When a neutral Y vacancy (site 2 of 2) in Y3Au7Ga4 (P-1) (28-atom cell) is calculated with r2SCAN+SOC, the mean density of states in a window of roughly ±0.4 eV centred on E$_{F}$ is 0.431 states/eV per atom.
When a (010) film of TiNi5 (about 10 Å thick, with Au for the outermost Ni) is calculated with DFT (PBEsol), the mean nearest-neighbour distance is 2.515 Å and the distance from a substituent to the closest unsubstituted atom of the slab is 2.626 Å.
When the (311) surface of fluorite-type PtIn$_{2}$ (3.8 Å thick film) is calculated with DFT (PBEsol), the specific surface energy is 1.14 J/m2.
When a neutral barium vacancy defect (14-fold site) in Ba$_{6}$PdN (C2/m, no. 12) (relative to the pure elements, supercell of 32 atoms) is calculated with hybrid DFT (HSE06) (remark: doubtful: it includes the strain energy of another functional's geometry), the E$_{f}$ is 0.89 eV.
We ran DFT (r2SCAN) on the (100) surface of YZrBi (I4/mmm, no. 139) (4.3 Å thick film) and found that its E$_{vac}$ − E$_{F}$ is 3.57 eV.
When the (11-20) surface of Ru2PtNi (R3m) (6.7 Å film) is calculated with DFT (r2SCAN), the mean nearest-neighbour distance is 2.496 Å, the film thickness (nucleus to nucleus) is 5.325 Å and the shortest interatomic distance is 2.409 Å.
When the (10$\bar{1}$0) surface of Nb$_{2}$CoNi$_{3}$ (P6$_{3}$/mmc, no. 194) (4.1 Å thick film) is calculated with DFT (PBEsol), the specific surface energy is 2.60 J/m2.
When the (100) surface of Ca2Ir2Ga (Immm) (4.0 Å film) is calculated with DFT (r2SCAN), the specific surface energy is 1.19 J/m2.
When phosphorus replacing oxygen in ordered Ba$_{0.5}$Sr$_{0.5}$O (P$\bar{6}$m2, no. 187) (1 out of 18) is calculated with DFT (PBEsol), the total spin moment per cell is 1 Bohr magnetons and the largest atomic spin magnetic moment is 0.404 Bohr magnetons.
When Y substituting for Rh in A15 Cr3Rh (Pm-3n) (12.5% Y) is calculated with hybrid DFT (HSE06), the mean density of states in a window of roughly ±0.4 eV centred on E$_{F}$ is 0.859 states/eV per atom.
When Zr$_{4}$NiGa (P4/mcc, no. 124) is calculated with r2SCAN-L, the mean density of states in a window of roughly ±0.4 eV centred on E$_{F}$ is 1.248 states/eV per atom.
We ran PET-OMat-S (machine-learned potential) on TaWMo4RuIr (Pmm2) and found that its K$_{0}$ is 254 GPa.
When ScIn$_{3}$Ga$_{4}$O$_{12}$ (C2/m, no. 12) is calculated with MACE-MPA-0 (machine-learned potential), the K$_{0}$ is 162 GPa.
When a two-dimensional crystal of scandium tantalate (ScTaO$_{4}$) (P2/m, no. 10) (layer count 3) is calculated with TASK, the ionisation energy is 8.33 eV.
We ran DFT (r2SCAN) on ordered AlP$_{0.5}$As$_{0.5}$ (P$\bar{6}$m2, no. 187) and found that its min. optical phonon freq. at Γ (imag. as negative) is 169.9 cm⁻¹.
We ran DFT (r2SCAN) on the (110) surface of TiSnS$_{3}$Se (Imm2, no. 44) (5.0 Å thick film) and found that its specific surface energy is 0.37 J/m2.
We ran HSE06+D3(BJ) on a two-dimensional crystal of ordered SnSe$_{1.5}$Te$_{0.5}$ (Pmn2$_{1}$, no. 31) (1-layer) and found that its formation enthalpy is -0.21 eV/atom.
When a neutral La vacancy in LaYZnAl (F-43m) (32-atom cell) is calculated with DFT (r2SCAN), the average nearest-neighbor outward relaxation at the defect site is -0.798 Å and the maximum host-atom displacement is 1.130 Å.
We ran HISS on the (001) surface of FeZn$_{2}$ (Cmcm, no. 63) (6.3 Å thick film) and found that its mean density of states in a window of roughly ±0.2 eV centred on E$_{F}$ is 0.289 states/eV per atom and its largest atomic spin magnetic moment is 3.369 Bohr magnetons.
We ran PBEsol+DMFT on HfMn$_{2}$O$_{3}$ (P$\bar{6}$2c, no. 190) and found that its largest local d moment surviving at long times in the paramagnet is 4.531 Bohr magnetons and its largest instantaneous d-shell magnetic moment is 4.585 Bohr magnetons.
When a neutral barium self-interstitial in Ba$_{2}$Au$_{3}$Sn$_{4}$Bi (P$\bar{4}$m2, no. 115) (30-atom supercell) is calculated with optB88-vdW, the mean density of states in a window of roughly ±0.4 eV centred on E$_{F}$ is 0.407 states/eV per atom.
We ran DFT (PBEsol) on tungsten replacing germanium in germanium(IV) sulfide (GeS$_{2}$) (I$\bar{4}$2d, no. 122) (1 out of 10) and found that its energy of substitution is 0.91 eV.
We ran DFT (r2SCAN) on TaCrN (P31m) and found that its average volume per atom is 11.5 Å3/atom.
When manganese replacing copper in CCoTS (Cu$_{2}$CoSnS$_{4}$) (I$\bar{4}$2m, no. 121) (1 out of 8) is calculated with DFT (r2SCAN), the energy of substitution is -0.51 eV.